Al2O3 glass, reaction Al-O + CH3OH → Al-OCH3 + H-O of one molecule with one Al-O bond, lowest identified by screening such bonds; r2SCAN on r2SCAN+rVV10 geometries (remark: the same calculation in r2SCAN+rVV10 missed its lab check on reaction energies; a learned potential made the glass; the search is unsure in glasses with a metal; the attacked bond doesn't fully break); product-state energy with the free molecule plus empty glass as the zero of energy (negative = more stable) 0.37 eV
*CH3CCH → *CH3CC + *H over Mo(110); optB88-vdW//rev-vdW-DF2 (remark: not checked against measurements); reaction energy for separately adsorbed reactants and products -0.03 eV
Rh(111) with a terrace Cl density of 1.0 per nm², etch step *Rh + *Cl → RhCl(g) (the Rh is an adatom, and takes Cl from the terrace), in-plane supercell area: 0.99 nm2; RPBE//r2SCAN+rVV10 (remark: not checked against measurements; its electronic state is in doubt; r2SCAN+rVV10's magnetism here may be an artefact); surface reaction energy before product desorption -0.11 eV
amorphous HfO2 with 6.7 OH per nm², reaction HfCl4 → HfCl3* + Cl* at a full inhibitor layer of hexanethiol (bound by HexSH + OH* → C6H13S* + H2O; 4.2 per nm²), less one molecule per cell,, 1.19 nm² cell; optB88-vdW//r2SCAN+rVV10 (remark: not checked against measurements; one patch of a glass that a learned potential made); reaction energy to the adsorbed products, relative to the separated reactants -1.00 eV
*BH2 → *BH + *H over Co(0001); RPBE//rev-vdW-DF2 (remark: not checked against measurements); reaction energy for separately adsorbed reactants and products -0.03 eV
clean (100)-oriented TiN surface, reaction [C6H6N]* + MoO2Br2 → Br* + [C6H6N]MoO2Br at a full inhibitor layer of aniline (bound by aniline → C6H6N* + ½ H2; 4.5 per nm²), 1.78 nm² periodic slab model; r2SCAN+rVV10 (remark: not checked against measurements; other bonds change too); ΔE_r for non-interacting reactants going to non-interacting products 0.82 eV
SiHI2* → SiI2* + H* on the Si-terminated TaSi2(10-12) surface; rev-vdW-DF2 (remark: not checked against measurements); reaction energy for separately adsorbed reactants and products -0.12 eV
reaction cyclo[CH2CH2CH2CHCHCH]* → chd* + H* on Al-terminated γ-TiAl(110), chd: 1,3-cyclohexadiene; RPBE//rev-vdW-DF2 (remark: not checked against measurements); reaction energy for separately adsorbed reactants and products 0.32 eV
clean Ru(0001) surface, reaction [C4H7O]* + Ru(dmbd)(CO)3 → [C4H7O]Ru(dmbd)(CO)2* + CO (Ru(dmbd)(CO)3 = tricarbonyl(2,3-dimethylbutadiene)ruthenium) at a full inhibitor layer of butanal (bound by butanal → C4H7O* + ½ H2; 3.8 per nm²), 1.57 nm² periodic slab model; optB88-vdW//r2SCAN+rVV10 (remark: not checked against measurements; a spectator ligand has slipped on or left its metal); ΔE_r for non-interacting reactants going to non-interacting products 2.07 eV
decomposition of C2H5* to CH3* + CH2* on the Si-terminated (10-11) facet of hexagonal-phase MoSi2; RPBE//rev-vdW-DF2 (remark: not checked against measurements); reaction energy for separately adsorbed reactants and products -0.20 eV
bond cleavage in MoO2(NH2)* yielding MoO(NH2)* and O* on the Mo/N-terminated (001) facet of β-phase Mo2N; RPBE//rev-vdW-DF2 (remark: this method puts whole depositions too far uphill); reaction energy for separately adsorbed reactants and products 0.48 eV
amorphous SiO2 with 4.1×10¹⁴ OH/cm², reaction [CHO2]* + Mo(CO)6 → [CHO2]Mo(CO)5* + CO at a full inhibitor layer of HCOOH (bound by HCOOH + OH* → CHO2* + H2O; 4.1 per nm²), 1.45 nm² periodic slab model; r2SCAN+rVV10 (remark: not checked against measurements; one patch of a glass that a learned potential made; the slab has a lower form); reaction energy to the adsorbed products, relative to the separated reactants 0.28 eV; ΔE_r for non-interacting reactants going to non-interacting products 0.49 eV
elementary step SiH2CH2CHCH2* → SiHCH2CHCH2* + H* on the Si-terminated (011) surface of MnP-type RhSi (axes b < a < c); r2SCAN+rVV10//rev-vdW-DF2 (remark: not checked against measurements); reaction energy for separately adsorbed reactants and products -0.20 eV
surface reaction NO(ads) → N(ads) + O(ads) on Al/Ir-terminated IrAl(110); r2SCAN+rVV10//rev-vdW-DF2 (remark: not checked against measurements); reaction energy for separately adsorbed reactants and products -1.84 eV
reaction Ni(iPr-amd)* → Ni(CH3CH(CH2)NC(CH3)NCH(CH3)CH3)* + H* on Al/Ni-terminated NiAl(110), iPr-amd: N,N'-diisopropylacetamidinate; optB88-vdW//rev-vdW-DF2 (remark: this method puts whole depositions too far uphill); reaction energy for separately adsorbed reactants and products 0.59 eV
Ti(CH3)2* → Ti(CH3)* + CH3* on Al-terminated Al3Ti(110); RPBE//rev-vdW-DF2 (remark: this method puts whole depositions too far uphill); reaction energy for separately adsorbed reactants and products 0.51 eV
amorphous InGaZnO4 with 6.9 × 10¹⁴ OH groups/cm², reaction O-H* + AlMe2(OiPr) → O-AlMe(OiPr)* + CH4 (first ligand exchange), computational cell spanning 1.16 nm^2; rev-vdW-DF2//r2SCAN+rVV10 (remark: not checked against measurements; one patch of a glass that a learned potential made); final-state energy with the by-product desorbed, referenced to the isolated reactants -3.52 eV; reaction energy from isolated reactants to adsorbed products (before desorption) -3.65 eV; desorption energy E_des of the gaseous product 0.14 eV
AlN glass, reaction Al-N + HF → Al-F + H-N of one molecule with one Al-N bond, one typical reaction site, bond length 1.99 Å, first shell of the attacked Al: 4 N, of the leaving N: 4 Al at 102°, 103° and 126° to the bond; PBE0-D3(BJ) on r2SCAN+rVV10 geometries (remark: the same calculation in r2SCAN+rVV10 missed its lab check on reaction energies; a learned potential made the glass; other bonds change too; the search is unsure in glasses with a metal; the molecule falls apart with no barrier); product-state energy with the free molecule plus empty glass as the zero of energy (negative = more stable) -0.51 eV
Ag(111) with a terrace F density of 3.5 per nm², etch step *AgF + *F → AgF2(g) (the Ag is an adatom, and takes F from the terrace), in-plane supercell area: 1.15 nm2; r2SCAN+rVV10 (remark: not checked against measurements; the open-shell product is less sure); reaction energy with the separated products as the final state 3.63 eV; desorption energy (E_des) of the gas-phase product 3.74 eV; ΔE_des of the volatile product from its most stable adsorbed configuration located 3.90 eV
H/Si0.5Ge0.5(100)-(2×1) (two H per dimer, one on each atom), reaction Ru(tmm)(CO)3 → Ru(tmm)(CO)2* + CO (Ru(tmm)(CO)3 = tricarbonyl(trimethylenemethane)ruthenium), 1.22 nm² periodic slab model; HSE06-D3(BJ)//r2SCAN+rVV10 (remark: not checked against measurements; one random arrangement of the alloy); reaction energy to the adsorbed products, relative to the separated reactants 0.13 eV; ΔE_r for non-interacting reactants going to non-interacting products 0.32 eV; product desorption energy 0.19 eV
otherwise H-covered Si(001)-2×1 with rebonded SB steps, reaction SiH3* + H* → SiH2* + H2(g) (elimination from an adsorbed fragment; the group's H leaves with the other site's H) at two neighbouring rebonded atoms at a step's foot (Si-SiH3 and Si-H), 4.73 nm² cell; rev-vdW-DF2//r2SCAN+rVV10 (remark: not checked against measurements); energy change of reaction, final state = separated products 1.10 eV; ΔE_rxn (adsorbed products, before desorption) 1.04 eV; E_des of the gaseous product 0.07 eV
reaction cyclo[CCCHCHCH]* → CHCHCHCC* on Ni-terminated δ-Ni2Si(100) (axes b < a < c); rev-vdW-DF2 (remark: not checked against measurements); reaction energy for separately adsorbed reactants and products 0.79 eV
*CH3CH2CHC → *CH3CHCHC + *H over Ir(111); rev-vdW-DF2 (remark: not checked against measurements); reaction energy for separately adsorbed reactants and products 0.01 eV
reaction H2O* → OH* + H* on Si-terminated CoSi2(111) precovered with 5.4 SiCl per nm², periodic surface cell of 1.12 square nanometres; optB88-vdW//rev-vdW-DF2 (remark: not checked against measurements); reaction energy for separately adsorbed reactants and products -0.49 eV